Computed values

According to PBE+D3(BJ), a two-dimensional structure of MoSTe (two layers, turned 180°, S over a hollow) (remark: doubtful) has an ionisation energy of 3.40 eV.

At the PBE+D3(BJ) level, a two-dimensional structure of InTe (two layers, parallel, Te over Te) shows an ionisation energy of 5.19 eV.

At the LDA level, a two-dimensional structure of GeC shows an ionisation energy of 5.10 eV.

According to PBE+D3(BJ), a two-dimensional structure of PbI2 (two layers, turned 180°, I over a deeper I) has an ionisation energy of 6.23 eV.